Task: estimate the r2SCAN result for As substituting for Bi in Pd2BiTe3 (P-3m1) (1 in 6).
Answer: lattice constant a 8.150 Å, lattice constant c 5.253 Å, mean distance from the doped site to its 3 nearest neighbours 2.684 Å and change in volume per atom -1.772 %